First-principles data

Hf3GaN in Cmcm by HISS => theoretical VBM–CBM gap 0.00 eV
BaLaSb in #139, neutral interstitial hydrogen, 30-atom cell by DFT (PBEsol) => N(E) within ~0.4 eV of EF 1.064 states/eV per atom
ZrTiZn4 in F-43m, neutral Zn vacancy, 24-atom cell by DFT (r2SCAN) (remark: doubtful) => total spin moment ms of the cell 10.05 Bohr magnetons
ordered Mg0.5Cd0.5S0.75Te0.25(11-20) slab in #156, 10.5 Å film by sX-LDA => conduction band minimum below the vacuum level 3.91 eV
Pd6CuBi in #123, lead replacing bismuth, 1 in 4 by SG4 (remark: doubtful: it includes the strain energy of another functional's geometry) => substitutional energy 0.17 eV
Hf3Zr2MnGaSb2 in #38 by DFT (r2SCAN) => enthalpy of formation -0.50 eV per atom
Ta2Nb5, (0001) film, about 13 Å thick ({111} on the underlying cubic axes) by DFT (PBEsol) => work function φ 3.94 eV
In2SnTe in #122, bismuth replacing tin, 1 in 8 by SevenNet-0 (machine-learned potential) => substitutional energy -0.03 eV
Sr2Au2Sb in Immm by DFT (r2SCAN) => unit-cell parameter a 4.650 Å, b lattice parameter 6.728 Å, c 8.818 Å
GeSi3C in #166 by DFT (PBEsol) => cell volume per atom 17.0 Å³ per atom
Fe14ZnGe in Cmmm, neutral Fe vacancy (site 5 of 6), 32-atom cell by DFT (r2SCAN) => average outward displacement of the defect's nearest neighbors -0.099 Å, maximum displacement of a host atom from its unrelaxed position 0.104 Å
cadmium sulphide (CdS) in #136 by DFT (r2SCAN) => enthalpy of formation -0.79 eV per atom; vs experiment: CdS (P63mc): formation enthalpy = -144 kJ/mol (298 K)
half-Heusler TiPtGe in #216, bismuth replacing platinum, 12.5% Bi by DFT (r2SCAN) => total spin moment ms of the cell 2.996 Bohr magnetons, maximum local spin moment 0.562 Bohr magnetons
Ga20SnP15Sb6 in #8 by PBE0 (remark: doubtful) => maximum local spin moment 0.061 Bohr magnetons
Zn3Se2Te in #44, antimony replacing selenium, 1 in 10 by DFT (PBEsol) => theoretical largest spacing between adjacent energy levels near the Fermi level 0.908 eV, theoretical E_gap (HOMO-LUMO) 0.000 eV
K2TlCl3 in Immm by PET-OMAD-S (machine-learned potential) => G_VRH 8.91 GPa, Hill Young's modulus EH 23.19 GPa, polycrystalline Poisson's ratio ν (Hill average) 0.301, polycrystalline longitudinal sound velocity 2.994 km s⁻¹, vt (polycrystal) 1.598 km s⁻¹, Debye temperature ΘD from the average sound velocity 169.5 K
CrB-type strontium monogermanide(001) slab, 14.5 Å film by r2SCAN+SOC (remark: doubtful) => work function φ 2.86 eV
VSe2H in #160 by optB88-vdW => cell volume per atom 15.6 Å³ per atom
Pd6AgAl2 in Fmmm by optB88-vdW => N(E) within ~0.4 eV of EF 0.362 states/eV per atom
Sr3Ga4(100) slab in #71, 10.7 Å film by r2SCAN+D3(BJ)-ATM => work function φ 3.01 eV
TiPtCo2 in #11 by PET-OMat-S (machine-learned potential) => B0 181 GPa
LiZnBO3 in P-1, neutral Li-on-Zn antisite (3-fold site), 48-atom cell, from the pure elements by r2SCAN+D3(BJ) => energy of formation 0.79 eV
titanium ditelluride (TiTe2) in #166, neutral tellurium-on-titanium antisite defect, 36-atom cell, Ti-rich by MACE-MPA-0 (machine-learned potential) (remark: doubtful: it includes the strain energy of another functional's geometry) => energy of formation 3.84 eV
LaYPS(11-20) slab in #160, 8.1 Å film by DFT (r2SCAN) => mean NN distance 2.763 Å, z_max − z_min of the slab's atomic positions 6.289 Å, shortest nearest-neighbor distance 2.651 Å
LaCo2(11-20) slab in #191, 7.8 Å film by DFT (r2SCAN) => magnetization M 0.82 μB/atom
BaMgTe2O7 in #40, sodium replacing barium, 1 in 4 by DFT (r2SCAN) => total spin moment ms of the cell 1 Bohr magnetons, maximum local spin moment 0.194 Bohr magnetons
Co2Cu2Al in #139 by hybrid DFT (HSE06) => theoretical VBM–CBM gap 0.00 eV
ordered Cs0.5Na2.5Bi in #156 by DFT (PBEsol) => second-order elastic constant C44 4.61 GPa, polycrystalline Poisson's ratio ν (Hill average) 0.261, polycrystalline longitudinal sound velocity 2.410 km s⁻¹, vt (polycrystal) 1.370 km s⁻¹, Debye temperature ΘD from the average sound velocity 136.9 K
HfPd5Cu2 in #12, neutral palladium-site vacancy (next to 4 Cu, 2 Hf and 6 Pd), 32-atom cell, from the pure elements by hybrid DFT (HSE06) (remark: doubtful: it includes the strain energy of another functional's geometry) => energy of formation 2.06 eV
PdPt3O2Cl4 in #12 by hybrid DFT (HSE06) => enthalpy of formation -0.52 eV per atom
ScSnTe in P4/nmm, In substituting for Sc, 1 in 8 by DFT (PBEsol) => substitutional energy 2.99 eV
YPd3Se4 in #223, neutral interstitial oxygen, 32-atom cell, from the pure elements by DFT (PBEsol) => energy of formation 1.49 eV